Computed values

Calculations on the recoil ejection of GaF from the surface of F/H-terminated GaN(10$\bar{1}$0) surface, with one F atop every topmost Ga and one H atop every topmost N (recoil: 11.17 eV to whole GaF, direction: outward normal, Ga-N bonds to surface: 3, depth of group's Ga below highest atom: 1.60 Å, cell: 0.99 nm², temperature: 0 K, one trajectory) with r²SCAN molecular dynamics yield a greatest force pulling the GaF back of 5.38 eV/Å, a rise of the GaF at the greatest force of 1.25 Å, an angle of its flight from the normal (as the GaF comes clear) of 43 degrees, a kinetic energy of its lateral motion (as the GaF comes clear) of 0.70 eV, a kinetic energy of its rotation and vibration (as the GaF comes clear) of 0.00 eV and a kinetic energy of the slab (as the GaF comes clear) of 2.00 eV.